First-principles data

crystal & symmetry & experiment & theory & remark & result \\
\hline
HfTiV2O8 & Imm2 & - & r²SCAN+D3(BJ)-ATM & - & average volume per atom 10.6 Å3/atom \\
α-GeTe & - & highest zone-centre phonon 140 cm⁻¹ (rhombohedral, A1 mode, Raman) & LDA & without LO-TO splitting & highest optical phonon frequency at Γ 139 cm⁻¹ \\